Relaxed structures from a DFT study of Ge on Ga's site at the Ga core of the 30° Shockley partial in GaAs (F-43m)

They can include metastable forms and reference structures, such as a clean host or a free molecule. Learned potentials proposed many of the starting structures, and made any amorphous part.

The defect in the dipole's cell (As288Ga287Ge, net moment 1 μB), relaxed in r2SCAN:
576
Lattice="21.4436 -19.6645 0.9696 20.3312 19.6645 -0.8532 0 0 16.0337" pbc="T T T"
As 12.493 9.403 -0.362
Ga 28.726 10.225 -0.282
As 17.194 6.131 -0.186
As 24.15 6.125 -0.152
Ga 19.513 6.941 -0.152
Ga 26.453 6.943 -0.202
As 19.488 9.395 -0.163
As 26.427 9.391 -0.206
Ga 14.826 10.214 -0.236
Ga 21.805 10.209 -0.155
As 14.852 12.679 -0.208
Ga 17.259 3.678 -0.123
Ga 24.213 3.675 -0.098
As 21.806 12.663 -0.118
Ga 17.185 13.487 -0.132
Ga 24.118 13.48 -0.144
As 24.138 15.932 -0.068
Ga 15.214 0.407 0.042
Ga 22.033 0.4 0.041
As 17.244 15.944 -0.044
Ga 19.576 16.777 -0.015
As 12.968 -0.462 0.112
Ga 26.862 -2.859 0.239
Ga 12.991 -2.923 0.279
As 29.295 -6.936 0.402
As 31.65 -3.588 0.403
Ga 10.736 -6.307 0.47
Ga 31.624 -6.076 0.496
As 10.76 -3.899 0.475
As 8.397 -7.009 0.602
Ga 6.105 -2.903 0.732
Ga 34.005 -2.809 0.866
As 6.137 -0.431 0.891
Ga 3.898 0.439 0.98
As 41.191 -0.423 1.106
Ga 38.908 0.416 1.165
As 4.22 2.883 1.212
As 34.16 -0.368 1.298
Ga 6.588 3.678 1.282
As 6.638 6.14 1.375
Ga 34.49 3.761 1.519
As 34.531 6.196 1.545
Ga 8.983 6.926 1.554
Ga 11.328 10.249 1.616
As 11.428 2.805 1.676
As 32.196 2.992 1.69
As 13.689 6.127 1.718
Ga 29.91 6.99 1.673
As 29.897 9.428 1.695
As 9.584 -0.626 1.772
Ga 13.744 3.668 1.793
As 27.622 6.137 1.792
Ga 16.015 6.945 1.802
As 15.999 9.403 1.782
As 22.963 9.392 1.845
Ga 18.325 10.214 1.838
Ga 25.272 10.207 1.808
As 25.267 12.656 1.841
As 18.436 2.857 1.905
As 25.379 2.857 1.909
Ga 20.744 3.673 1.917
Ga 27.67 3.686 1.86
As 20.68 6.125 1.86
Ga 22.99 6.94 1.854
As 18.338 12.671 1.875
Ga 20.659 13.488 1.896
As 23.226 -0.42 2.044
As 30.049 -0.409 1.96
Ga 11.775 0.387 2.048
Ga 25.524 0.405 2.006
As 20.705 15.944 1.98
Ga 23.023 16.775 1.964
As 16.301 -0.42 2.092
Ga 18.589 0.407 2.057
As 18.726 -16.787 2.215
Ga 21.042 -15.955 2.182
As 21.047 -3.685 2.189
Ga 16.416 -2.872 2.208
Ga 23.357 -2.87 2.191
As 21.107 -13.501 2.255
Ga 16.505 -12.663 2.317
Ga 23.429 -12.684 2.267
As 16.507 -10.217 2.338
As 23.451 -10.227 2.292
Ga 18.816 -9.403 2.293
Ga 25.776 -9.416 2.337
As 18.794 -6.952 2.274
As 25.768 -6.958 2.308
Ga 14.165 -6.163 2.345
Ga 21.105 -6.138 2.257
As 14.128 -3.712 2.293
As 28.051 -3.681 2.286
Ga 30.368 -2.826 2.324
Ga 28.093 -6.139 2.379
Ga 9.567 -3.015 2.41
Ga 32.171 0.654 2.391
As 30.449 -10.259 2.482
Ga 11.884 -9.449 2.463
As 11.874 -7.014 2.487
As 32.793 -6.936 2.536
Ga 7.241 -6.198 2.624
As 7.256 -3.756 2.681
Ga 35.134 -6.153 2.758
As 35.19 -3.694 2.847
Ga 7.495 0.401 2.779
Ga 37.546 -2.89 2.943
As 2.807 -0.424 2.979
Ga 0.529 0.421 3.038
As 37.782 -0.437 3.158
Ga 35.507 0.371 3.263
As 7.803 2.821 3.272
As 35.617 2.859 3.467
Ga 10.18 3.587 3.609
As 10.164 6.073 3.588
Ga 33.38 7 3.568
As 12.495 9.405 3.647
Ga 31.079 3.853 3.699
As 31.053 6.265 3.684
Ga 12.493 6.929 3.696
Ga 28.74 10.225 3.722
As 14.934 2.853 3.838
As 28.84 2.864 3.844
As 17.191 6.128 3.823
Ga 26.463 6.954 3.802
As 19.49 9.396 3.844
As 26.434 9.402 3.801
Ga 14.827 10.219 3.775
As 14.847 12.683 3.806
As 21.916 2.854 3.932
Ga 17.253 3.673 3.888
Ga 24.215 3.674 3.909
As 24.159 6.127 3.855
Ga 19.511 6.941 3.857
Ga 21.807 10.214 3.852
As 21.818 12.669 3.887
Ga 17.18 13.488 3.884
Ga 24.133 13.491 3.862
As 24.18 15.947 3.933
Ga 22.062 0.404 4.04
Ga 28.907 0.385 3.98
As 17.234 15.945 3.979
Ga 19.565 16.776 4.002
As 12.792 -0.441 4.133
As 19.769 -0.416 4.062
As 26.627 -0.423 4.055
Ga 15.091 0.405 4.061
As 22.182 -16.783 4.178
Ga 17.58 -15.958 4.238
Ga 24.516 -15.956 4.193
As 17.579 -3.688 4.216
As 24.531 -3.693 4.22
Ga 19.879 -2.867 4.183
As 17.643 -13.502 4.303
As 24.586 -13.499 4.273
Ga 19.955 -12.681 4.269
Ga 26.921 -12.692 4.34
As 19.969 -10.226 4.295
Ga 22.285 -9.411 4.293
As 15.33 -6.96 4.341
As 22.268 -6.956 4.272
Ga 17.633 -6.139 4.279
Ga 24.587 -6.146 4.296
Ga 12.948 -2.891 4.283
Ga 26.845 -2.868 4.253
As 13.051 -10.233 4.444
As 26.952 -10.228 4.354
Ga 15.352 -9.406 4.353
As 29.298 -6.937 4.409
As 31.658 -3.586 4.4
Ga 29.286 -9.413 4.461
Ga 10.689 -6.157 4.476
Ga 31.627 -6.072 4.501
As 10.657 -3.696 4.479
As 8.394 -6.994 4.609
Ga 6.17 -2.896 4.734
As 6.378 -0.434 4.833
Ga 34.036 -2.848 4.856
Ga 4.068 0.412 4.94
Ga 32.251 0.651 4.872
As 41.15 -0.424 5.142
Ga 38.866 0.416 5.213
As 4.249 2.87 5.209
As 34.369 -0.433 5.286
Ga 6.606 3.662 5.278
As 6.65 6.129 5.371
Ga 34.51 3.762 5.487
As 34.538 6.198 5.547
As 32.229 2.976 5.643
Ga 8.991 6.92 5.559
Ga 11.328 10.25 5.624
As 11.4 2.798 5.692
As 13.683 6.118 5.729
Ga 29.902 7.012 5.714
As 29.893 9.446 5.721
Ga 13.726 3.654 5.807
Ga 27.664 3.691 5.826
As 27.617 6.144 5.801
Ga 16.01 6.939 5.811
As 16 9.398 5.789
Ga 18.326 10.21 5.846
Ga 25.271 10.206 5.816
As 30.239 -0.353 5.947
As 18.435 2.857 5.913
As 25.373 2.858 5.919
Ga 20.743 3.672 5.925
As 20.681 6.125 5.867
Ga 22.991 6.939 5.858
As 22.962 9.391 5.852
As 18.346 12.666 5.881
As 25.264 12.654 5.853
Ga 20.667 13.489 5.901
Ga 18.586 0.407 6.041
Ga 25.483 0.405 6.045
As 20.722 15.944 5.98
Ga 23.043 16.782 5.96
As 16.297 -0.418 6.062
As 23.196 -0.422 6.074
Ga 11.596 0.371 6.126
As 18.717 -16.786 6.226
Ga 21.037 -15.956 6.194
As 21.04 -3.686 6.204
Ga 16.403 -2.869 6.206
Ga 23.349 -2.872 6.203
As 21.105 -13.5 6.265
Ga 16.509 -12.66 6.321
Ga 23.428 -12.68 6.277
As 16.507 -10.213 6.349
As 23.453 -10.223 6.3
Ga 18.816 -9.401 6.304
Ga 25.78 -9.411 6.346
As 18.79 -6.95 6.288
As 25.776 -6.951 6.315
Ga 14.159 -6.15 6.345
Ga 21.101 -6.138 6.269
As 14.112 -3.7 6.285
As 28.072 -3.663 6.287
Ga 30.393 -2.788 6.314
Ga 11.878 -9.43 6.449
As 11.864 -6.993 6.448
Ga 28.103 -6.127 6.383
As 30.452 -10.264 6.489
As 32.79 -6.936 6.545
Ga 7.236 -6.197 6.64
Ga 9.535 -2.967 6.567
As 7.24 -3.761 6.72
Ga 35.129 -6.152 6.777
As 35.175 -3.69 6.879
As 2.873 -0.417 6.931
Ga 7.407 0.404 6.938
Ga 37.527 -2.88 6.962
As 9.578 -0.603 7.043
Ga 0.586 0.419 7.006
As 37.698 -0.419 7.212
Ga 35.411 0.454 7.333
As 7.767 2.836 7.299
As 35.603 2.906 7.481
Ga 10.155 3.582 7.624
As 10.159 6.07 7.601
Ga 33.375 7.002 7.567
Ga 31.077 3.734 7.669
As 31.073 6.183 7.682
Ga 12.488 6.927 7.704
As 12.495 9.403 7.654
Ga 28.725 10.238 7.735
As 14.94 2.846 7.846
As 28.809 2.89 7.84
As 17.193 6.131 7.831
Ga 26.453 6.947 7.811
As 26.428 9.395 7.81
Ga 14.829 10.212 7.783
As 14.856 12.676 7.811
Ga 28.994 0.45 7.902
As 21.91 2.853 7.943
Ga 17.249 3.676 7.895
Ga 24.211 3.675 7.916
As 24.15 6.126 7.865
Ga 19.512 6.941 7.864
As 19.49 9.396 7.853
Ga 21.806 10.212 7.861
As 21.812 12.666 7.898
Ga 17.189 13.485 7.887
Ga 24.124 13.488 7.872
As 24.158 15.941 7.948
As 26.702 -0.411 8.034
As 17.253 15.942 7.973
Ga 19.587 16.777 8.002
As 12.899 -0.435 8.113
As 19.725 -0.416 8.078
Ga 15.159 0.397 8.065
Ga 22.023 0.401 8.059
As 22.197 -16.785 8.178
Ga 24.531 -15.961 8.191
As 17.558 -3.683 8.225
As 24.54 -3.686 8.225
Ga 19.862 -2.867 8.192
Ga 26.857 -2.861 8.249
Ga 17.586 -15.953 8.25
As 17.643 -13.498 8.312
As 24.592 -13.504 8.273
Ga 19.957 -12.68 8.278
Ga 26.929 -12.703 8.34
As 19.973 -10.225 8.302
Ga 22.289 -9.409 8.301
As 15.313 -6.954 8.35
As 22.274 -6.954 8.279
Ga 17.619 -6.135 8.288
Ga 24.593 -6.142 8.302
Ga 12.952 -2.889 8.293
As 13.032 -10.218 8.449
As 26.954 -10.235 8.359
Ga 15.34 -9.403 8.36
As 29.294 -6.941 8.416
As 31.638 -3.591 8.407
Ga 29.286 -9.418 8.466
Ga 10.727 -6.252 8.492
Ga 31.622 -6.078 8.51
As 10.718 -3.847 8.497
As 8.397 -6.996 8.62
Ga 6.128 -2.874 8.751
Ga 33.991 -2.829 8.877
As 6.211 -0.409 8.921
Ga 3.957 0.423 8.988
As 41.213 -0.424 9.125
Ga 38.928 0.414 9.184
As 4.228 2.876 9.227
As 34.171 -0.378 9.313
Ga 6.591 3.671 9.294
As 6.642 6.135 9.39
Ga 34.506 3.761 9.519
As 34.531 6.197 9.552
Ga 8.986 6.921 9.569
Ga 11.329 10.245 9.632
As 11.414 2.794 9.699
As 32.197 3.018 9.7
As 13.686 6.123 9.735
Ga 29.906 7.003 9.689
As 29.893 9.439 9.714
Ga 13.726 3.661 9.808
As 27.619 6.143 9.807
Ga 16.011 6.94 9.819
As 16 9.399 9.8
Ga 25.269 10.207 9.824
As 9.511 -0.61 9.949
As 18.428 2.855 9.922
As 25.376 2.859 9.925
Ga 20.738 3.671 9.934
Ga 27.665 3.693 9.858
As 20.677 6.123 9.877
Ga 22.987 6.939 9.869
As 22.961 9.39 9.861
Ga 18.325 10.211 9.855
As 18.342 12.669 9.892
As 25.265 12.655 9.858
Ga 20.663 13.488 9.912
As 30.033 -0.418 9.975
Ga 25.514 0.407 10.019
As 20.714 15.944 9.998
Ga 23.034 16.778 9.978
As 16.267 -0.416 10.116
As 23.219 -0.42 10.061
Ga 11.695 0.364 10.094
Ga 18.564 0.405 10.077
As 18.735 -16.788 10.227
Ga 21.051 -15.958 10.196
As 21.044 -3.685 10.204
Ga 16.396 -2.867 10.227
Ga 23.354 -2.871 10.207
As 21.111 -13.502 10.27
Ga 16.507 -12.663 10.329
Ga 23.434 -12.686 10.281
As 23.453 -10.228 10.307
Ga 18.816 -9.402 10.307
As 18.792 -6.951 10.288
As 25.769 -6.959 10.323
Ga 21.103 -6.138 10.273
As 14.103 -3.695 10.307
As 28.048 -3.683 10.299
Ga 30.368 -2.84 10.334
Ga 32.153 0.664 10.278
As 16.506 -10.216 10.351
Ga 25.779 -9.418 10.351
Ga 14.152 -6.146 10.364
Ga 28.094 -6.142 10.393
As 30.451 -10.263 10.499
Ga 11.877 -9.43 10.481
As 11.86 -6.992 10.508
As 32.795 -6.94 10.549
Ga 9.547 -2.96 10.479
Ga 7.236 -6.192 10.642
As 7.251 -3.756 10.707
Ga 35.135 -6.157 10.775
As 35.191 -3.692 10.86
Ga 7.528 0.394 10.912
Ga 37.55 -2.896 10.957
As 2.836 -0.421 10.992
Ga 0.554 0.419 11.054
As 37.781 -0.44 11.176
Ga 35.511 0.384 11.266
As 7.781 2.834 11.306
As 35.631 2.863 11.471
Ga 10.157 3.58 11.62
As 10.163 6.069 11.61
Ga 33.384 6.997 11.576
Ga 31.061 3.861 11.697
As 31.053 6.269 11.7
Ga 12.49 6.924 11.712
As 12.495 9.402 11.665
Ga 28.737 10.226 11.741
As 17.187 6.123 11.84
Ga 26.458 6.955 11.818
As 26.432 9.402 11.818
Ga 14.825 10.216 11.792
As 14.848 12.682 11.822
As 14.923 2.846 11.855
As 21.913 2.854 11.947
As 28.827 2.876 11.855
Ga 17.244 3.667 11.907
Ga 24.211 3.675 11.923
As 24.156 6.127 11.871
Ga 19.507 6.937 11.874
As 19.488 9.393 11.861
Ga 21.805 10.211 11.869
As 21.815 12.666 11.906
Ga 17.182 13.485 11.9
Ga 24.13 13.488 11.879
Ga 28.887 0.405 11.972
As 17.236 15.943 11.994
As 24.174 15.944 11.957
Ga 19.567 16.775 12.015
As 19.764 -0.418 12.072
As 26.621 -0.423 12.071
Ga 15.061 0.398 12.102
Ga 22.056 0.403 12.055
As 22.187 -16.784 12.195
Ga 17.599 -15.956 12.249
Ga 24.521 -15.957 12.205
As 17.576 -3.69 12.226
As 24.534 -3.692 12.235
Ga 19.876 -2.869 12.197
As 12.748 -0.439 12.196
As 17.645 -13.501 12.316
As 24.588 -13.5 12.288
Ga 19.959 -12.681 12.283
As 19.97 -10.226 12.309
Ga 22.288 -9.41 12.307
As 22.27 -6.956 12.287
Ga 17.632 -6.141 12.293
Ga 24.59 -6.146 12.312
Ga 12.938 -2.885 12.314
Ga 26.849 -2.868 12.267
Ga 26.923 -12.691 12.352
As 26.953 -10.227 12.37
Ga 15.352 -9.407 12.366
As 15.328 -6.961 12.351
As 29.298 -6.938 12.424
As 31.654 -3.6 12.41
As 13.051 -10.237 12.453
Ga 29.287 -9.415 12.476
Ga 10.683 -6.153 12.515
Ga 31.63 -6.09 12.517
As 10.646 -3.692 12.531
As 8.389 -6.996 12.627
Ga 6.161 -2.903 12.754
Ge 32.229 0.666 12.841
Ga 34.019 -2.866 12.864
As 6.342 -0.439 12.902
Ga 4.046 0.416 12.987
As 41.15 -0.424 13.15
Ga 38.867 0.42 13.226
As 4.241 2.875 13.231
As 34.347 -0.416 13.303
Ga 6.594 3.681 13.293
As 6.644 6.142 13.394
Ga 34.542 3.75 13.495
As 32.233 2.982 13.644
As 34.533 6.187 13.559
Ga 8.987 6.925 13.574
Ga 11.329 10.248 13.641
As 11.379 2.779 13.722
As 13.675 6.107 13.747
Ga 29.899 7.007 13.732
As 29.893 9.44 13.736
Ga 13.717 3.64 13.824
Ga 27.656 3.695 13.846
As 27.614 6.144 13.817
Ga 16.005 6.931 13.828
As 15.996 9.392 13.806
Ga 25.269 10.201 13.834
As 30.231 -0.353 13.935
As 18.437 2.855 13.928
As 25.369 2.858 13.934
Ga 20.745 3.672 13.941
As 20.68 6.124 13.884
Ga 22.99 6.938 13.875
As 22.96 9.388 13.869
Ga 18.323 10.205 13.862
As 25.259 12.648 13.871
As 18.341 12.662 13.898
Ga 20.662 13.485 13.917
As 20.712 15.941 13.998
Ga 23.028 16.779 13.978
As 16.314 -0.425 14.073
As 23.196 -0.424 14.086
Ga 18.599 0.406 14.055
Ga 25.48 0.407 14.063
As 18.72 -16.783 14.244
Ga 21.041 -15.953 14.209
As 21.042 -3.688 14.216
Ga 16.414 -2.877 14.224
Ga 23.351 -2.874 14.219
As 21.107 -13.498 14.281
Ga 16.509 -12.668 14.335
Ga 23.43 -12.677 14.291
As 23.456 -10.219 14.316
Ga 18.816 -9.406 14.318
As 18.791 -6.955 14.3
As 25.782 -6.943 14.332
Ga 21.102 -6.141 14.284
As 14.125 -3.715 14.295
As 28.084 -3.647 14.306
Ga 30.424 -2.811 14.342
Ga 11.62 0.37 14.257
As 16.506 -10.22 14.361
Ga 25.784 -9.406 14.362
Ga 14.167 -6.164 14.361
Ga 28.112 -6.119 14.401
As 30.451 -10.261 14.507
Ga 11.883 -9.45 14.464
As 11.875 -7.017 14.461
As 32.791 -6.937 14.564
Ga 9.529 -3.014 14.638
Ga 7.233 -6.213 14.656
As 7.227 -3.776 14.742
Ga 35.129 -6.148 14.789
As 35.171 -3.68 14.891
Ga 37.526 -2.879 14.974
As 2.839 -0.419 14.958
Ga 0.561 0.422 15.027
Ga 7.337 0.423 14.992
As 37.679 -0.415 15.212
As 9.512 -0.621 15.265
As 7.755 2.847 15.317
Ga 35.395 0.47 15.386
As 35.601 2.917 15.509
Ga 10.149 3.593 15.645
As 10.154 6.077 15.62
Ga 33.379 6.988 15.589
Ga 31.073 3.716 15.723
As 31.078 6.167 15.688
Ga 12.487 6.926 15.722
As 14.948 2.848 15.861
As 28.801 2.892 15.858
As 26.71 -0.41 16.041
Ga 29.006 0.459 15.952
As 21.913 2.852 15.959
As 19.739 -0.418 16.091
As 22.189 -16.783 16.198
Ga 24.522 -15.955 16.208
As 17.57 -3.691 16.239
As 24.544 -3.683 16.241
Ga 19.871 -2.869 16.208
Ga 17.589 -15.95 16.269
As 17.642 -13.496 16.33
As 24.588 -13.499 16.292
Ga 19.956 -12.678 16.294
As 19.973 -10.224 16.319
Ga 22.29 -9.408 16.318
As 22.276 -6.952 16.295
Ga 17.626 -6.142 16.304
Ga 24.595 -6.14 16.319
Ga 26.924 -12.695 16.36
As 26.952 -10.229 16.379
Ga 15.344 -9.415 16.376
As 15.322 -6.966 16.364
As 13.037 -10.234 16.463
Ga 29.285 -9.413 16.484
